{"compound": "ZrHf₄C₅(001) surface", "space_group": "I4/m", "system": "d_slab = 9.2 Å", "method": "HISS", "density of states within about 0.2 eV of the Fermi level [states/eV per atom]": 0.068}
{"compound": "ZnAgHf", "space_group": "P-62m", "system": "neutral Ag-on-Hf antisite defect (Ag_Hf), simulation box of 27 atoms", "method": "PBEsol", "density of states within about 0.4 eV of the Fermi level [states/eV per atom]": 0.568}
{"compound": "Al₂Cu₂Ca", "space_group": "P4/nmm", "system": "neutral N at an interstitial site (Nᵢ), relative to the pure elements, supercell of 30 atoms", "method": "PET-MAD-S 1.6 (machine-learned potential)", "defect formation energy [eV]": -0.55}
{"compound": "Ba2SrZn", "space_group": "P4mm", "system": "(110) surface, 11.4 Å film", "method": "r2SCAN", "work function [eV]": 2.41}
{"compound": "HoPO4", "system": "(110) film, about 10 Å thick, with S for the outermost O", "method": "r2SCAN", "largest spin moment on one atom [μB]": 3.944}
{"compound": "YZrAs", "space_group": "P4/nmm", "system": "(100) surface, 8.1 Å film", "method": "MS0", "work function [eV]": 3.58}
{"compound": "ScCu2Al3", "space_group": "P6/mmm", "system": "Hf substituting for Sc, 25% Hf", "method": "r2SCAN", "remark": "doubtful: the k-mesh, or the interpolation on it, may be too coarse", "density of states within about 0.4 eV of the Fermi level [states/eV per atom]": 0.288}
{"compound": "Sc₂N", "space_group": "I4₁/amd", "method": "SCAN+rVV10", "density of states within about 0.2 eV of the Fermi level [states/eV per atom]": 0.924}